Calculations on tetragonal MnAgAl2 (P4/mmm, No. 123) with r²SCAN yield a formation energy of -0.19 eV per atom. Calculations on monoclinic SrGePN3 (P2_1/c, No. 14) with r²SCAN yield a formation energy of -0.73 eV per atom. With r2SCAN+rVV10, we obtain for orthorhombic Zn3TeSe2 (Imm2, No. 44) a formation energy of -0.71 eV per atom. With r2SCAN+U, we obtain for rhombohedral MnSiO3 (R-3, No. 148) a formation energy of -2.60 eV per atom. Experiment gives MnSiO3 (P-1) a formation enthalpy of -301.3 kcal/mol (291 K, crystalline). With r²SCAN, we obtain for La7B (R-3m) a formation energy of 0.04 eV per atom. Calculations on Y10TiB16O3 (P-3m1) with r²SCAN yield a formation energy of -1.15 eV per atom. Calculations on hexagonal NbNi2As3 (P6_3/mmc, No. 194) with r2SCAN+rVV10 yield a formation energy of -0.38 eV per atom. Calculations on monoclinic Li3MgNi3OsO8 (P2, No. 3) with r2SCAN+U yield a formation energy of -1.77 eV per atom.